Computed values

r2SCAN+rVV10 predicts that adsorbed O3 on hydroxylated hexagonal-phase La2O3(0001) with a hydroxyl density of 10.0 OH nm⁻² (coverage 0.83 per nm², intact) (remark: one of several forms of this termination; the surface is metastable, as it has a lower form) has a d_min(O_ads-La_surf) of 2.69 Å, a shortest O-H···O hydrogen bond length, from surface H to acceptor O of 2.12 Å and a largest O-O bond length change, adsorbed minus free molecule of 0.114 Å.